First-principles data

TiV2O6 (P4_2/mnm) by DFT (r2SCAN) => shear modulus 116 GPa, Young's modulus 302 GPa
Na2PbNiO4 (C2/m) by r²SCAN+U => shear modulus 67 GPa, Young's modulus 168 GPa
Mg16Cr3S19 (I4/mmm) by hybrid DFT (HSE06) => calculated band gap 0.00 eV
Zr2CoNiGeSb (112) (I2_12_12_1), no spin by DFT (r2SCAN) (remark: may be polar) => surface energy 1.92 J/m²
Ag2Mg5Cd3I18 (111) (C2) by r²SCAN+rVV10 => surface energy 0.22 J/m²
LiInGa2 (P4/mmm) by DFT (r2SCAN) => lowest optical vibration at Γ 57 cm⁻¹, highest vibration at Γ, without the longitudinal shift 295 cm⁻¹
Sc4MgB4ON2 (R-3m), no spin by DFT (r2SCAN) => volume 10.9 Å³ per atom
NiIr7Si8 (Pm) by DFT (r2SCAN) => volume 14.0 Å³ per atom
MgPt5Si (P4/mmm) by DFT (r2SCAN) => bulk modulus 211 GPa
Ag2Zn2ThSiO4(AsO4)2 (C2/c) by DFT (r2SCAN) => formation energy -1.90 eV per atom
WSi2 (C222) by DFT (r2SCAN) (remark: with spin-orbit coupling) => energy above competing phases 31 meV/atom
Al6As4O15 (P-1) by DFT (r2SCAN) => density 3.61 g/cm³, energy above competing phases 31 meV/atom, cohesive energy 5.49 eV/atom